Simulation summary

At the r²SCAN+rVV10 level, a shorted capacitor of polar (Pca21) ZrO2 (111) between Si-ended CoSi2(111) electrodes (6 cation planes thick, fluorite-type CoSi2 strained to fit the film, abrupt single-domain model, polarization counted from cubic fluorite, at the interface that the polarization points toward) (remark: not checked against measurements) shows an areal density of contacts from the film's O to the electrode's Si of 4.4 per nm², a shortest length of contacts from the film's O to the electrode's Si of 1.71 Å, a mean length of contacts from the film's O to the electrode's Si of 1.75 Å, an areal density of contacts from the film's Zr to the electrode's Si of 17.5 per nm², a shortest length of contacts from the film's Zr to the electrode's Si of 3.04 Å and a mean length of contacts from the film's Zr to the electrode's Si of 3.16 Å.
According to r²SCAN+rVV10, a surface Si atom (bonded to H and 3 O; 1.3 Å below the adsorbate-free surface's top heavy atom) beside reacted SiHCl3 (split into Cl3Si (on O) and H (on Si)) on dehydrated a-SiO$_{2}$ (strained, exposed Si sites, 1.4 free OH nm⁻²) (0.69 nm⁻² coverage) (remark: one small patch, and a learned potential made the glass; the surface is metastable, as it has a lower form; other products may be lower) has a bond length Si-H of 1.46 Å, a shortest bond length Si-O of 1.63 Å and a longest bond length Si-O of 1.65 Å.
At the harmonic transition-state theory on optB88-vdW//rev-vdW-DF2 level, cleavage of C$_{2}$H$_{5}$* into CH$_{3}$* and CH$_{2}$* on γ-TiAl(110) terminated by Al (remark: the same calculation in rev-vdW-DF2 missed its lab check on barriers; a lower minimum than the products' lies just after the saddle) shows a log10 of the backward rate constant in s⁻¹ (300 °C, per site at unit coverages) of -0.5.
According to r²SCAN (VASP), Sn on Ge's site at the coherent twin boundary on (111) in Ge [Fd-3m] (charge 0) (remark: not checked against measurements; no larger than its uncertainty) has a change in the fault energy per 1% of sites (estimated for a dilute random solution) of -0.3 mJ/m².
At the HSE level, wz-AlN with a cation-site Y concentration of 16.7% (fully relaxed, single Al$_{40}$Y$_{8}$N$_{48}$ SQS) shows a static permittivity perpendicular to c (at fixed strain) of 9.01 and a static permittivity along c (at fixed strain) of 11.34.
At the r²SCAN level, a substitutional Re impurity at the Si site in β-Si$_{3}$N$_{4}$ [P6$_{3}$/m] (spin-polarized, total moment 0 μB at charge state -3 and 1 μB at charge state -4) (remark: one charge is never the lowest (negative U); an unsure charge correction; such energies were too low in their lab check) shows a vertical photoionization energy (electron release from charge -4) of 1.39 eV and a vertical emission energy if radiative (hole capture at charge -4) of 3.60 eV.
At the HSE06 + transition-state theory with a kT/h prefactor level, an N dangling bond (backed by two Si) near the interface of Si$_{2}$N$_{2}$O on Si(001) (4.6 Å into the amorphous Si2N2O from interface 1, total charge 0, reaction: N-H + H′2 → N-H′ + HH′) (remark: one path at one site in one model; not checked against measurements) shows a log10 of the zero-point-corrected forward rate per second (at 125 °C) of -7.2, a log10 of the zero-point-corrected forward rate per second (at 400 °C) of 1.3, a log10 of the zero-point-corrected reverse rate per second (at 125 °C) of -7.2 and a log10 of the zero-point-corrected reverse rate per second (at 400 °C) of 1.3.
According to harmonic transition-state theory on rev-vdW-DF2, the reaction SiHF* → SiH* + F* on Ru(0001) (remark: this method missed its lab check on barriers; the barrier may be far too high, as the path may not begin at the reactant's lowest pose) has a log10 of the backward rate constant in s⁻¹ (300 °C, per site at unit coverages) of 9.5.
At the r²SCAN level, O migration by the interstitial mechanism in Ni2Al3 [P-3m1] (at the highest saddle for diffusion within the (001) plane, O next to 2 Al and 1 Ni) shows a vibrational energy ħω of O in the fixed host (lower of two modes across the path) of 46 meV and a vibrational energy ħω of O in the fixed host (higher of two modes across the path) of 84 meV.
At the r²SCAN level, an O atom (bonded to 3 In; 3.97 Å from the defect) at an O vacancy holding two H (charge +2; as one H on metal and a hydroxyl; the missing O was bonded to 1 In, 1 Ga and 2 Zn; nearest metals In at 1.8 Å, Zn at 2.0 Å, Zn at 2.2 Å, Ga at 2.4 Å and Zn at 3.6 Å) in amorphous In-Ga-Zn oxide (In:Ga:Zn = 2:1:1) (remark: not checked against measurements; a learned potential made the glass; without the cell's charged background, about 0.2 eV higher per unit of positive charge; with the core hole its sign may differ) shows an initial-state O 1s binding-energy shift (relative to its element's mean in the defect-free film) of -0.33 eV and an initial-state O 1s binding-energy shift (relative to the same atom without the defect) of 0.00 eV.
At the r²SCAN+rVV10 level, the reaction Si-O + H2O → Si-OH + H-O of one molecule with one Si-O bond in amorphous phase of ZrSiO$_{4}$ (lowest located in a site search for this bond type) (remark: barely checked against measurements; a learned potential made the glass; probably about 0.2 eV too low, to judge by coupled cluster on molecules; the search is unsure in glasses with a metal) shows a transition-state energy (relative to the free gas and the empty glass) of -0.07 eV.
At the ωB97X-D3(BJ) level, gaseous Sn(OtBu)⁺ (singlet, cation of: (tert-butoxo)tin) shows a Sn-O distance of 1.849 Å.